crystal; symmetry; experimental value; method; calculated band gap [eV]
CaO; P4/mmm; CaO (Fm-3m): band gap 7.03 eV; DFT-HSE06; 4.14